Crystal & Symmetry & Functional & Remark & Result \\
\hline
Y3VO7 & C2221 & r²SCAN+SOC & - & valence-band spin splitting Δ$_{v}$ 0.00 meV; spin-splitting energy ΔE (CB) 0.00 meV \\
Ti2AuN & Cmcm & r2SCAN & metallic, and in good metals electrons carry most of the heat & B/G 2.44; longitudinal elastic wave velocity (v$_{l}$) 5.52 km/s; transverse sound velocity 2.84 km/s; Debye-averaged speed of sound 3.18 km/s; characteristic Debye temperature Θ 401 K; amorphous limit of the lattice thermal conductivity 1.1 W/mK \\
Ag$_{8}$GaAl$_{2}$ & C2/m & r2SCAN & - & bulk resistivity times mean free path along the axis where the product is largest 11.4 ×10⁻¹⁶ Ω m² \\
Ba$_{2}$AtBrF$_{2}$ & P4mm & r²SCAN+rVV10 & - & ΔE(VB1–VB2) 0.00 eV \\
YbAu$_{3}$Al$_{7}$ & R-3c & r2SCAN & - & density of states at the Fermi level 0.57 per eV per atom \\
LaCrF$_{7}$ & P2$_{1}$/c & r²SCAN+U shifted to the HSE06 gap & - & direct absorption onset at α = 1 μm⁻¹ 3.19 eV; computed absorption onset energy minus bandgap 0.03 eV; direct absorption onset at α = 10 μm⁻¹ 4.69 eV; α at 589 nm (direct transitions only) 0.00 per μm; ideal solar cell efficiency η (thickness L = 0.5 μm, direct absorption) 1.5 % \\
Cu$_{2}$NpRuO$_{8}$ & Cmmm & r²SCAN+U & - & copper electric field gradient (V$_{zz}$) 16.6 ×10²¹ V/m²; Cu quadrupolar asymmetry parameter η$_{Q}$ 0.10; magnitude of the Cu quadrupole coupling constant 88.6 MHz; max. NQR freq. (Cu) 44.4 MHz; ruthenium electric field gradient (V$_{zz}$) -1.89 ×10²¹ V/m²; Ru quadrupolar asymmetry parameter η$_{Q}$ 0.05 \\
CrNi$_{2}$Pd & P4/mmm & r2SCAN & - & chromium 3d density of states at the Fermi energy per eV per chromium atom 0.51; nickel 3d density of states at the Fermi energy per eV per nickel atom 0.91; palladium 4d density of states at the Fermi energy per eV per palladium atom 0.46 \\
Mg5Rh6Sb & Immm & r2SCAN & - & average Bader volume of Mg 5.1 Å^3; average Bader volume of Rh 22.8 Å^3; average Bader volume of Sb 16.9 Å^3 \\
Sr$_{2}$MgAsP & Cmc2$_{1}$ & r²SCAN+rVV10 & - & modulus of rigidity (G) 30.4 GPa; Young's modulus (Y) 75.0 GPa; Poisson's coefficient ν 0.23; mass density 3.68 g cm⁻³; incompressibility K 46.4 GPa; A$_{U}$ 0.29 \\
K3Y2AcO6 & C2/m & r2SCAN & - & ΔE(VB1–VB2) 0.07 eV \\
Sr$_{3}$PtAu & Cmmm & r2SCAN & - & strontium 4d density of states at the Fermi energy per eV per strontium atom 0.35; platinum 5d density of states at the Fermi energy per eV per platinum atom 0.045; gold 5d density of states at the Fermi energy per eV per gold atom 0.021 \\
K$_{2}$GeBr$_{2}$Cl$_{2}$ & I4/mmm & r²SCAN+rVV10 & - & m* of holes parallel to the (001) plane 0.12 m0 \\
Ca$_{2}$Ni$_{4}$InSb$_{3}$ & P-4m2 & r2SCAN & - & ε$_{2}$^inter(0.5 eV) 45; ε$_{2}$^inter(0.75 eV) 27; ε$_{2}$^inter(1 eV) 22; ε$_{2}$^inter(1.25 eV) 16; ε$_{2}$^inter(1.5 eV) 13; ε$_{2}$^inter(2 eV) 12 \\
RuO(SO$_{4}$) & C2/c & r2SCAN & - & magnitude of the S quadrupole coupling constant 2.57 MHz; max. NQR freq. (S) 1.33 MHz \\
W4Mn3 & P6/mmm & r2SCAN & - & bulk resistivity times mean free path along the axis where the product is largest 24.0 ×10⁻¹⁶ Ω m² \\
Ba$_{2}$CuSb$_{2}$ & C2/m & r²SCAN+rVV10 & - & CIELAB lightness L* 71; a* value -3; colour coordinate b* 3; C*$_{ab}$ 5 \\
ScMnGe & P-62m & r2SCAN & - & E$_{form}$ -0.7 eV per atom \\
K$_{2}$MnCl$_{4}$F$_{2}$ & C2/m & r²SCAN+U & - & effective mass of holes in the b direction 0.99 m0; m$_{h}$* along c 1.2 m0; effective hole mass m$_{h}$ along the reciprocal axis a* 24 m0 \\
V$_{5}$W$_{2}$Mo & I4/mmm & r2SCAN & - & magnetization M 0.0 Bohr magnetons per atom \\
Au2Te3Se & P-1 & r²SCAN+rVV10 & - & average partial charge on gold by Bader partitioning -0.20 e; average partial charge on tellurium by Bader partitioning 0.22 e; average partial charge on selenium by Bader partitioning -0.27 e \\
CeY$_{2}$PuO$_{8}$ & Pmmm & r2SCAN & - & Pu-site μ$_{spin}$ magnitude (incl. SOC) 2.01 μ_B \\
V$_{13}$Rh$_{3}$ & Amm2 & r2SCAN & - & spectral extent of optical hyperbolicity 0.00 eV; average imaginary part of the interband relative permittivity (800–2500 nm) 68 \\
SrTiIr$_{2}$Al & I-4m2 & r2SCAN & - & dip position in the reflection spectrum 540 nm; reflectance at the dip 44 % \\
MgNi$_{4}$P$_{2}$ & P4$_{2}$/mnm & r2SCAN & - & ε$_{2}$^inter(3 eV) 10; ε$_{2}$^inter(5 eV) 5.9 \\
rhodium monohydride & Fm-3m & r2SCAN & - & CIELAB lightness L* 85; a* value -3; colour coordinate b* 15; C*$_{ab}$ 15 \\
Cs$_{3}$SrMn$_{2}$Cl$_{9}$ & P-3m1 & HSE06 & - & computed E$_{g}$ (direct) 5.86 eV \\
Ca$_{6}$PdAu$_{5}$ & Cmmm & r2SCAN & - & volume-normalized absorption cross section of a small nanosphere in water (400–700 nm) 37 μm²/μm³; volume-normalized absorption cross section of a small nanosphere in water (700–1350 nm) 7.5 μm²/μm³ \\
CaPdGa & P-62m & r2SCAN & - & average partial charge on calcium by Bader partitioning 1.35 e; average partial charge on palladium by Bader partitioning -1.23 e; average partial charge on gallium by Bader partitioning -0.12 e \\
Mn$_{2}$Ta$_{2}$O$_{7}$ & C2/m & r²SCAN+U & - & critical temperature for antiferromagnetic order 5.4 K; magnetic ordering temperature in the mean-field approximation 13 K; Weiss constant θ 3.9 K \\
BaAu$_{5}$ & P6/mmm & r2SCAN & - & compression modulus 92 GPa \\
PuTiF$_{7}$ & P2$_{1}$ & r2SCAN & - & DOS effective mass m$_{d}$* of the conduction band 3.7 m0; 300 K effective density of conduction-band states N$_{C}$ 1.8e+20 cm⁻³; energy offset of the next same-spin conduction band 0.00 eV; E$_{CBM}$(opposite spin) − E$_{CBM}$ 0.22 eV; effective hole mass for density of states calculations 28 m0; 300 K effective density of valence-band states N$_{V}$ 3.7e+21 cm⁻³ \\